Calculated properties

amorphous 10:1:1 indium-gallium-zinc oxide, O atom (bonded to 2 In and 1 Ga at 1.83 to 2.13 Å) (the lower in coupling of 2 such), defect-free, melt-quenched sample 1 | r2SCAN with semicore states (remark: such values missed their lab check; a learned potential made the glass; the sign means little, as η is near 1) | ¹⁷O C_Q: -4.03 MHz
gas-phase dissociative ionization e⁻ + Al(OEt) → Al⁺ + OEt + 2 e⁻ | ωB97M-V//ωB97X-D3(BJ) (remark: not checked against measurements; a structure keeps a stray imaginary mode) | thermochemical onset at 0 K: 10.70 eV
TiSi (space group Pnma, orthorhombic), Fᵢ diffusion, in the direction of most rapid transport, [010] | r2SCAN+rVV10 + harmonic transition-state theory on rescaled r2SCAN geometries and vibrations (remark: not checked against measurements; most of the impurity would be trapped at vacancies, so a measured diffusivity would be lower) | common logarithm of the diffusion constant in m² s⁻¹ at 100 °C: -17.5 | common logarithm of the diffusion constant in m² s⁻¹ at 400 °C: -12.5 | common logarithm of the diffusion constant in m² s⁻¹ at 800 °C: -10.2 | effective activation energy of diffusivity, −kB d(ln D)/d(1/T), at 400 °C: 0.83 eV | log10 D0 (D0 in m²/s, T = 400 °C): -6.3
Mo(110) at a terrace loading of 8.0 F/nm², etch step *MoF4 + *F → MoF5(g) (the Mo is an adatom, and takes F from the terrace), A = 1.12 nm² per surface cell | RPBE//r2SCAN+rVV10 (remark: not checked against measurements; a higher saddle may lie on the way; the product is barely a minimum) | reverse barrier height referenced to the adsorbed products: -0.03 eV